First-principles data

4H-silicon carbide [P63mc], As(Si)-Cl(C), hh configuration (C at an h site, Si at an h site), magnetic moment 0 μB in charge state 0 and 1 μB in charge state -1 by HISS (remark: depends on the cell's size; the carrier changes its orbital on the way; such barriers missed their lab check, and real ones can be far lower) => classical barrier for electron capture at charge state 0 (configuration-coordinate diagram) 0.09 eV, Marcus activation energy for electron capture by the defect in charge state 0 0.08 eV
monoclinic gallium oxide, point defect P(O), O site in a shell of 3 Ga, mean radius 1.91 Å, charge states +1 and 0 with net moments of 0 μB and 1 μB respectively, the +1 state being metastable by r2SCAN (remark: a lower electronic state was found; one charge is never the lowest (negative U); one vibration describes it poorly; from an extrapolated curve; such barriers missed their lab check, and real ones can be far lower) => classical barrier for electron capture at charge state +1 (configuration-coordinate diagram) 0.40 eV, Marcus activation energy for electron capture by the defect in charge state +1 0.16 eV
c-silicon, Al(Si)-Ni(i), spin magnetic moments of 1 and 0 μB in charge states 0 and -1, respectively by HSE06 (remark: such barriers missed their lab check, and real ones can be far lower) => classical barrier for electron capture at charge state 0 (configuration-coordinate diagram) 0.46 eV, Marcus activation energy for electron capture by the defect in charge state 0 0.20 eV, Marcus hole-capture barrier, q = -1 0.77 eV
cubic yttrium oxide, point defect Zn(Y), yttrium site having 6 oxygen neighbours, mean distance 2.28 Å, excess of spin-up over spin-down worth 1 μB at charge 0 and 0 μB at charge -1 by DD-r2SCAN (remark: the same atoms are lower as another defect; the host also self-traps holes; from an extrapolated curve; such barriers missed their lab check, and real ones can be far lower) => E_b,p (classical, CC diagram, q = -1 before capture) 0.11 eV